First-principles data

Calculations on Ti2Nb2CN3 (C2/m) with r2SCAN meta-GGA yield a shortest distance between two atoms of 2.076 Å.
Calculations on Pb2Sn2SeTe3 (C2/m) with r2SCAN meta-GGA yield a shortest distance between two atoms of 3.077 Å.